First-principles data

alpha-Al2O3 (R-3c), C on O's site next to Cl on O's site, charge 0, spin 1/2, about C1 symmetry, nucleus: Al with 5 O at 1.78 to 2.03 Å and 1 Cl at 2.28 Å, 4.86 Å from the atom with the most spin | PBEsol on HSE06 geometries (remark: the isotropic part lacks core polarization) | isotropic ²⁷Al hyperfine coupling a 26.3 MHz | axial ²⁷Al hyperfine coupling b (A∥ = a + 2b) 2.37 MHz
H-passivated Ge(111) surface with one H per top-layer Ge, ordered monolayer of the alkyne C8H6 (Ge-H* + R-C≡CH → Ge-CH=CHR*, R = phenyl), 4.81 molecules per nm², 2 per cell | rev-vdW-DF2 (remark: this kind of calculation missed its lab check) | monolayer thickness (from the uncoated surface's top atom to the molecules', not counting H) 7.0 Å
monoclinic HfO2 (P21/c), Hg on Hf's site, charge -1, spin 1/2, about C1 symmetry, nucleus: Hf with 7 O at 2.01 to 2.32 Å, 4.65 Å from the atom with the most spin | DD-PBE0 on HSE06 geometries | net spin on the atom (in its Voronoi cell) 0.003 electrons
cristobalite-like GeSe2 (I-42d), point defect Bi_Ge | G0W0 from r2SCAN + r2SCAN+rVV10 relaxation energies (remark: spin-orbit coupling matters here, and is left out; a charge may not be stable; not converged with the cell's size; not checked against measurements) | transition level above valence band (+1/0) 0.81 eV | transition level above valence band (0/-1) 0.97 eV
reaction Zr(cyclo[C(CH2)CHCHCHCH])(CH3O)(MeCp)(CH3)* → Zr(CH3O)(MeCp)(CH3)* + cyclo[C(CH2)CHCHCHCH]* on Al-terminated D023-ZrAl3(110) | rev-vdW-DF2 (remark: this method missed its lab check; the saddle is mainly another motion than the bond's breaking) | activation barrier from the adsorbed reactant 1.17 eV
OSG (SiCOH) with one methyl group per three Si atoms (modeled as Si30C10O55H30), reaction Si-CH3 + H2S → Si-SH + CH4 of one molecule with one Si-CH3 bond, at one 1.84 Å bond picked for a low transition state, with the attacked Si bonded to 3 O and 1 C, and the leaving C to 3 H and 1 Si at angles of 109°, 111° and 112° to the bond, with the molecule beside it, before it reacts | r2SCAN+rVV10 (remark: the glass is a bond-switching model) | Bader charge of the attacked Si 3.16 e | Bader charge of the leaving C -0.79 e | Bader charge of the molecule's S 0.05 e | Bader charge of the transferred H -0.02 e
Hf0.5Zr0.5O2 with the monoclinic P21/c structure and dual cation substitution by Sr (3.12%) and Ta (6.25%), stress-free, one quasi-random Zr15Hf14Ta2SrO64 cell | r2SCAN+rVV10 | monoclinic angle 99.0 degrees | volume per cation site 34.73 Å³
wurtzite GaN (P63mc), S on N's site next to a vacancy of Ga, charge -1, C1 but nearly Cs symmetry, local vibrational mode: the 2nd highest of 4, in a phonon gap | HSE06 at r2SCAN's lattice (remark: its lab check passed, but had no case like this) | harmonic wavenumber 389 cm-1
clean Cu2O(111) slab, O atom (in C4H10AlO; bonded to C and Al) of reacted AlMe2(OiPr) (split into C4H10AlO (on Cu and O) and CH3 (on O)), coverage 0.81 per nm² | PBEsol ΔSCF on r2SCAN+rVV10 geometries (remark: not checked against measurements; another termination may be more stable; the surface is metastable, as it has a lower form; includes a rearrangement of the slab; other products may be lower) | core-level O 1s binding-energy shift (relative to O bonded to C and Al in gaseous AlMe2(OiPr)) -0.71 eV
gaseous W(CO)5(py), name: pentacarbonyl(pyridine)tungsten | binary-encounter-Bethe (BEB) theory on Hartree-Fock orbitals with an ωB97M-V threshold (remark: not checked against measurements; its ionization threshold is unsure) | electron-impact ionization rate coefficient (Maxwellian electrons, kT = 2 eV) 1.7e-15 m³/s | electron-impact ionization rate coefficient (Maxwellian electrons, kT = 3 eV) 9e-15 m³/s | electron-impact ionization rate coefficient (Maxwellian electrons, kT = 5 eV) 4.3e-14 m³/s | electron-impact ionization rate coefficient (Maxwellian electrons, kT = 10 eV) 2e-13 m³/s
2-atom Mn cluster on H-passivated Si(111) with one H per surface Si atom, lowest form found, including any reaction with the surface | HSE06+D3(BJ)//r2SCAN+rVV10 (remark: the same calculation in r2SCAN+rVV10 missed its lab check; it reacts with the surface, and a lower structure may well be missing; its magnetic state differs between methods) | binding energy per atom against free atoms (positive if bound) 1.40 eV
transition state of the gas-phase ligand exchange Ta((CH3)3CN)(N(CH3)2)3 + SiH2I2 → Ta((CH3)3CN)(N(CH3)2)2I + SiH2IN(CH3)2, singlet path, step 2 of 2 | ωB97X-D3(BJ) | magnitude of the imaginary frequency 83 cm-1 | total Hirshfeld charge on the first reactant's atoms 0.13 e